First-principles data

Within r2SCAN+rVV10, rhombohedral Bi(0001) grown on rhombohedral MnTiO3(0001) is found to have a shortest distance across the interface of 2.95 angstrom and an interface dipole potential of -0.07 eV.
cubic V3Sb(110) grown on CaFe2O4-type SrY2O4(001) was studied in r2SCAN+rVV10, where its shortest distance across the interface equals 1.85 angstrom and its interface dipole potential equals 2.10 eV.
tetragonal MoSi2(001) grown on tetragonal Ba2ZnN2(001) was studied in r2SCAN+rVV10, where its shortest distance across the interface equals 3.26 angstrom and its interface dipole potential equals 2.89 eV.
hexagonal YGa2(11-20) grown on hexagonal CaIn2P2(0001) was studied in r2SCAN+rVV10, where its shortest distance across the interface equals 2.64 angstrom and its interface dipole potential equals 0.12 eV.
P63/mmc Zr(10-10) on C2/c GdNbO4(010) was studied in r2SCAN+rVV10, where its shortest distance across the interface equals 2.10 angstrom and its interface dipole potential equals -0.14 eV.
Within r2SCAN+rVV10, I41/amd YSi2(001) on P21/c ZnAs2(100) is found to have a shortest distance across the interface of 2.40 angstrom and an interface dipole potential of 0.27 eV.
hexagonal Ti(0001) grown on hexagonal WSe2(0001) was studied in r2SCAN+rVV10, where its shortest distance across the interface equals 2.56 angstrom and its interface dipole potential equals 0.43 eV.
Within r2SCAN+rVV10, TaN(10-11) [P-62m] grown on tetragonal BaSe3(001) is found to have a shortest distance across the interface of 2.40 angstrom and an interface dipole potential of -1.19 eV.
orthorhombic HfSi(110) grown on hexagonal MoTe2(0001) was studied in r2SCAN+rVV10, where its shortest distance across the interface equals 2.88 angstrom and its interface dipole potential equals -0.40 eV.
Within r2SCAN+rVV10, P6/mmm YGa2(0001) on P21/c NdCuS2(001) is found to have a shortest distance across the interface of 2.75 angstrom and an interface dipole potential of -0.86 eV.
tetragonal WSi2(001) grown on tetragonal Ba4Sb2O(001) was studied in r2SCAN+rVV10, where its shortest distance across the interface equals 2.88 angstrom and its interface dipole potential equals 1.74 eV.
Within r2SCAN+rVV10, MAX-phase Ti2AlN(0001) grown on trigonal BaZnO2(0001) is found to have a shortest distance across the interface of 1.94 angstrom and an interface dipole potential of 2.50 eV.
orthorhombic PdGe(101) grown on chalcopyrite MgGeP2(110) was studied in r2SCAN+rVV10, where its shortest distance across the interface equals 2.34 angstrom and its interface dipole potential equals -0.21 eV.
cubic AuZn(110) grown on skutterudite IrAs3(110) was studied in r2SCAN+rVV10, where its shortest distance across the interface equals 2.51 angstrom and its interface dipole potential equals 0.46 eV.
Within r2SCAN+rVV10, rhombohedral Y2C(0001) grown on tetragonal CuGaTe2(103) is found to have a shortest distance across the interface of 2.83 angstrom and an interface dipole potential of -0.60 eV.
Within r2SCAN+rVV10, Fm-3m NdS(100) on C2/c Y2SiO5(10-1) is found to have a shortest distance across the interface of 2.40 angstrom and an interface dipole potential of 0.31 eV.